1. indium phosphide (InP), O replacing P complexed with Be replacing In, charge +2, atom: Be with 1 O at 1.50 Å and 2 P at 2.14 Å, part of the defect: r2SCAN ΔSCF (remark: such values missed their lab check, which had only other elements; one k-point can split like atoms by about 0.3 eV; functionals differ on Be's initial-state shifts) initial-state contribution to the Be 1s core-level shift relative to substitutional Be on the In site in charge state -1 0.14 eV, final-state screening term in ΔEB(Be 1s) relative to Be_In(q = -1) 0.79 eV